According to rev-vdW-DF2, SiBrN(CH3)2(ads) on TiSi(210) (Si-term., b < c < a) (remark: this method missed its lab check) has a formation energy (against CH4(g), NH3(g), SiH4(g), HBr(g) and H2(g)) of -0.82 eV.
According to LDA, Lu/Ta co-substituted Pca2₁ HfO2 (Lu on 3.12% of cation sites, Ta on 3.12% of cation sites) (stress-free, one quasi-random Hf30LuTaO64 cell) has a mean static permittivity (at fixed strain) of 21.3, a static permittivity along the long axis a (at fixed strain) of 19.2, a static permittivity along b (at fixed strain) of 23.7 and a static permittivity along the polar axis c (at fixed strain) of 21.0.
According to ωB97M-V//r²SCAN+rVV10, the reaction WF6 → WF5* + F* on OH-terminated amorphous HfO2 (6.7 OH nm⁻²) (1.19 nm² cell) (remark: r2SCAN+rVV10 missed its lab check on barriers; a higher saddle may lie on the way; includes a rearrangement of the surface; one patch of a glass that a learned potential made; other bonds change too) has an activation barrier (from the adsorbed state) of 0.91 eV.
According to harmonic transition-state theory on r²SCAN+rVV10//rev-vdW-DF2, SiClI2(ads) → SiI2(ads) + Cl(ads) on CoSi2(110) with mixed Co/Si termination (remark: the same calculation in rev-vdW-DF2 missed its lab check on barriers; an adsorbate has partly split) has a log10 of the backward rate constant in s⁻¹ (300 °C, per site at unit coverages) of 8.4.
At the PBEsol ΔSCF on r²SCAN geometries level, an N atom (bonded to 6 Ti at 2.03 to 2.14 Å; 1.1 Å into the electrode from the electrode's outer plane) in a stack of metal-insulator-metal stack (amorphous HfO2, TiN(111) electrodes, O excess of 5.2 atoms/nm²) (remark: atoms' shifts narrowly missed their lab check; one small model of the interface; the stack has a lower, rebuilt form) shows a core-level N 1s binding energy (from the Fermi level, calibrated to one measured line) of 397.90 eV, a core-level N 1s binding-energy shift (relative to the mean line inside the electrode) of 0.58 eV, an initial-state part of the N 1s shift (relative to the mean line inside the electrode) of 0.43 eV and a final-state (screening) part of the N 1s shift (relative to the mean line inside the electrode) of 0.15 eV.
At the LDA level, anatase TiO2 with 2 Er for Ti and 1 O vacancy in 16 formula units (lowest arrangement found, stress-free, space group Pm, the ideal anatase cell's axes a ≤ b) (remark: the same calculation in r2SCAN+rVV10 missed its lab check; the anatase cell is probably only metastable; functionals disagree on whether it's polar; the cell is polar, so this may be a frozen ferroelectric's response) shows a soft-mode frequency along a of 34 cm-1, a soft-mode frequency along b of 73 cm-1, a soft-mode frequency along c of 311 cm-1, a soft-mode share of the ionic permittivity along a of 0.62, a soft-mode share of the ionic permittivity along b of 0.17 and a soft-mode share of the ionic permittivity along c of 0.13.
At the PBE0-D3(BJ) level, the gas-phase reaction FeCl → Fe + Cl (remark: a ground state's spin is unsure) shows a Fe-Cl distance to the leaving ligand in the reactant of 2.105 Å, a total Wiberg-Mayer bond order to the leaving ligand of 0.77, a relaxed force constant of the bond that breaks of 222 N/m, a Bader charge on the leaving ligand in the reactant of -0.61 e and an electronic dissociation energy to unrelaxed fragments of 346 kJ/mol.
According to HSE06 (relaxed in HSE06), missing oxygen atom in amorphous In-Ga oxide with an In-to-Ga atomic ratio of 1:2 (remark: a learned potential made the glass; not checked against measurements) has a standard deviation over samples of the long-range migration barrier from the deepest site (charge +2) of 0.36 eV.
At the r2SCAN level, an O atom (bonded to 1 In and 3 Ga at 1.85 to 2.19 Å) in amorphous InGaZnO4 (cooled at 3 K/ps) (defect-free, quenched sample 7) (remark: such values missed their lab check; a learned potential made the glass) shows a quadrupole coupling C_Q of ¹⁷O of -2.83 MHz and a field-gradient asymmetry η of 0.42.
At the HSE06 level, wurtzite ZnO with Li on 8.33% of the cation sites and compensating vacancies on 4.17% of the O sites (stress-free, one quasi-random Zn44Li4O46 cell) (remark: not checked against measurements) shows a longitudinal sound speed along c at open circuit of 6.24 km/s.
According to DD-r²SCAN, the N self-interstitial (N_i) in wurtzite gallium nitride (in its lowest form at each charge) (remark: not checked against measurements) has a relaxation volume (charge 0) of 11.8 Å³, a slope of the formation energy with tensile biaxial strain in the (001) plane (charge 0) of -288 meV/%, a slope of the formation energy with tensile strain under uniaxial stress along [100] (charge 0, minimum over orientations) of -129 meV/% and a slope of the formation energy with tensile strain under uniaxial stress along [100] (charge 0, maximum over orientations) of -32 meV/%.
At the r2SCAN level, a B–H defect pair (B_N–H_i) in h-boron nitride (at the measured lattice, charge +1, Cs symmetry, local vibrational mode: the highest of 2, mainly a stretch of B-H) shows a share of the mode's kinetic energy (on the defect's H) of 0.92, a share of the mode's kinetic energy (on the defect's B) of 0.07 and an angle of the motion from the c axis (for the defect's H) of 67 degrees.
According to PBE0-D3(BJ)//ωB97X-D3(BJ), the gas-phase dissociative electron attachment e⁻ + AlMe2(SiH3) → AlMe(SiH3) + CH3⁻ (remark: not checked against measurements) has a thermochemical threshold energy at 0 K of 3.37 eV.
At the PBE0-D3(BJ)//ωB97X-D3(BJ) level, TiH3 → TiH2 + H (gas phase) (remark: not checked against measurements) shows a bond dissociation energy at 0 K of 2.41 eV.
At the rev-vdW-DF2 level, the band of the Si-Cl stretch of Cl bonded to Si (mixed with the motion of the slab's own bonds; the lower in wavenumber of 2 such; 7 modes per cell) on chlorine-terminated silicon (100)-(2×1) with one chlorine atom at each end of every dimer (1.2 nm² cell) shows a mean length of the stretching bonds of 2.074 Å.
According to r²SCAN+rVV10, ZrCl4 on the bare nickel (111) surface (coverage 1.20 per nm², intact) has a net Bader charge on the adsorbate of -0.51 e, a work function change on adsorption of -0.30 eV and a magnitude of the adsorbate's Hirshfeld spin moment of 0.04 μB.
According to PBEsol ΔSCF on r²SCAN geometries, an O atom (bonded to 2 Si at 1.62 to 1.71 Å with an angle of 96°; 2.6 Å from the defect's centre; 3.8 Å into the amorphous SiO2 from the electrode's outer plane) at interstitial O (2.0 Å into the amorphous SiO2 from the electrode's outer plane) in a stack of metal-insulator-metal stack (amorphous SiO2, TiN(001) electrodes, O excess of 1.7 atoms/nm²) (remark: atoms' shifts narrowly missed their lab check; one small model of the interface) has a core-level O 1s binding-energy shift (relative to the same atom without the defect) of -1.22 eV, an initial-state part of the O 1s shift (relative to the same atom without the defect) of -1.30 eV and a final-state (screening) part of the O 1s shift (relative to the same atom without the defect) of 0.08 eV.
At the binary-encounter-Bethe (BEB) theory on Hartree-Fock orbitals with an ωB97M-V threshold level, gaseous SbCl3(PH3) (name: trichloro(phosphine)antimony) (remark: not checked against measurements) shows a total electron-impact ionization cross section at 70 eV of 17.9 Å², a total electron-impact ionization cross section at 100 eV of 16.9 Å², a total electron-impact ionization cross section at 200 eV of 12.8 Å², a total electron-impact ionization cross section at 500 eV of 7.20 Å² and a total electron-impact ionization cross section at 1000 eV of 4.28 Å².
According to ωB97X-D3(BJ), the bimolecular oxidative-addition reaction between RhCl(CO)(g) and N2H4(g) producing Rh(NH2)2Cl(CO)(g) has a Hirshfeld charge on the Rh in the first reactant of 0.40 e, a N-N distance (reacting bond in the second reactant) of 1.42 Å, a N-N Mayer bond order (reacting bond in the second reactant) of 1.08 and a Hirshfeld charge on the N at the reaction site in the second reactant of -0.23 e.
At the harmonic transition-state theory on r²SCAN+rVV10//rev-vdW-DF2 level, the reaction cyclo[CCHCHCHCH]* → CHCHCHCHC* on Ir(211) (remark: the same calculation in rev-vdW-DF2 missed its lab check on barriers) shows a log10 of the forward rate constant in s⁻¹ (200 °C) of 2.0, a log10 of the forward rate constant in s⁻¹ (300 °C) of 4.0, a log10 of the forward rate constant in s⁻¹ (400 °C) of 5.3 and a log10 of the backward rate constant in s⁻¹ (300 °C) of 2.4.
At the r²SCAN-D4//PBE0-D3(BJ) level, the gas-phase reaction CoCp(vtms)(CO) → CoCp(CO) + SiMe3(vinyl) (vtms: vinyltrimethylsilane) (remark: this method missed its lab check) shows a bond dissociation enthalpy at 298 K of 142.6 kJ/mol.
At the transition-state theory on ωB97M(2)//PBE0-D3(BJ) level, the gas-phase reaction Al(NEtMe)3 + H2S → Al(NEtMe)2(SH) + HNEtMe (remark: not checked against measurements; the reactants first form a complex; the barrier from the reactants' complex may be much higher) shows a log10 of the rate per molecule in s⁻¹ under 100 Pa of the co-reactant (200 °C) of 2.7, a log10 of the rate per molecule in s⁻¹ under 100 Pa of the co-reactant (300 °C) of 2.6 and a log10 of the rate per molecule in s⁻¹ under 100 Pa of the co-reactant (400 °C) of 2.5.
At the r2SCAN level, an O atom (bonded to 2 In, 1 Ga and 1 Zn; 3.21 Å from the defect) at an O vacancy holding one H (charge -1; as H on metal; the missing O was bonded to 1 In and 2 Ga; nearest metals Ga at 1.8 Å, In at 2.1 Å, Ga at 2.7 Å, In at 3.2 Å and Zn at 3.3 Å) in amorphous In-Ga-Zn-O (In:Ga:Zn = 2:1:1) (remark: not checked against measurements; a learned potential made the glass; it may ionize in a larger cell; metals trap two of the electrons, and in HSE06 such forms are almost never as stable as charge +1; includes a lasting rearrangement of the glass; without the cell's charged background, about 0.2 eV higher per unit of positive charge; with the core hole its sign may differ) shows an initial-state O 1s binding-energy shift (relative to its element's mean in the defect-free film) of 0.07 eV and an initial-state O 1s binding-energy shift (relative to the same atom without the defect) of 0.18 eV.
At the r²SCAN+rVV10 level, the reaction OH(surface) + 1/2 Br2(g) → Br(surface) + 1/2 O2(g) + 1/2 H2(g) on hydroxylated bixbyite In2O3(111), with 3.4 bridging OH per nm², after replacing 0.6 OH per nm² by Br (1.78 nm² cell) (remark: not checked against measurements) shows a mean reaction energy (from zero up to this coverage) of 0.68 eV.
According to r²SCAN+rVV10, MoCl5 adsorbed on a full inhibitor layer of trimethoxy(propyl)silane (bound by Si(nPr)(OMe)3 → SiC6H15O3* + ½ H2; 1.8 per nm²) on clean (111) facet of Pt (1.67 nm² cell) (remark: not checked against measurements; it binds more strongly between the inhibitors; the adsorbed precursor is ionized, so this holds only at about one per cell) has a molecular adsorption energy (negative if bound) of -1.53 eV.
According to r²SCAN+rVV10, atomic H adsorbed on bare α-quartz SiO2(0001), closed by siloxane bridges (coverage 0.70 per nm²) (remark: not checked against measurements) has an adsorption energy (negative if bound) of -0.05 eV and an adsorption energy (against half a free H2 molecule) of 2.28 eV.
At the r2SCAN level, an extra Mo atom in amorphous La2O3 (charge +3, Fermi level at mid-gap, mean over cells' lowest sites) (remark: not checked against measurements; a learned potential made the glass; the glass settled further in some cells) shows a solution energy (against bulk Mo) of 0.33 eV and a solution energy (against a free Mo atom) of -5.29 eV.
At the PBE0-D3(BJ)//ωB97X-D3(BJ) level, gaseous SiH3(CH2Ph) (name: (benzyl)silane) (remark: not checked against measurements) shows a vertical ionization energy of 8.53 eV and an adiabatic ionization energy of 8.22 eV.
At the r²SCAN+rVV10 level, aluminum-doped Hf0.5Zr0.5O2 in the polar Pca2_1 phase, Al on 6.25% of cation sites with compensating V_O on 1.56% of O sites ((111) film at +1% biaxial strain, one quasi-random Hf15Zr15Al2O63 cell) shows an effective coordination number of Al of 5.1, a mean bond length of Al of 1.914 Å, an effective coordination number of Hf of 6.5, a mean bond length of Hf of 2.128 Å, an effective coordination number of Zr of 6.5 and a mean bond length of Zr of 2.138 Å.
According to B2GP-PLYP-D3(BJ)//ωB97X-D3(BJ), dissociative ionization of gaseous Co(SiCl3) to Co + SiCl3⁺ + 2 e⁻ by electron impact (remark: not checked against measurements) has a thermochemical threshold energy at 0 K of 10.53 eV.
According to PBEsol ΔSCF on r²SCAN+rVV10 geometries, a surface Al atom (bonded to 5 O; 0.7 Å below the adsorbate-free surface's top heavy atom) beside reacted SiH2 (split into Si (on O) and 2 × H (on Al)) on bare (0001) surface of α-Al2O3 (coverage 0.73 per nm²) (remark: its lab check passed, but had no case like this; its calibration, in a metal, may not carry over; other products may be lower) has a core-level Al 2p3/2 binding energy (from the vacuum level of the adsorbate-free surface, calibrated to one measured line) of 78.58 eV.
At the r2SCAN level, aluminum (Al) (space group #225) (in tension along [211], other stresses relaxed) shows a volume change (at 1% tensile strain) of 0.4 %, a volume change (at 2.5% tensile strain) of 1.1 %, a volume change (at 5% tensile strain) of 2.3 %, a volume change (at 7.5% tensile strain) of 3.7 %, a volume change (at 10% tensile strain) of 5.0 % and a volume change (at 12.5% tensile strain) of 6.3 %.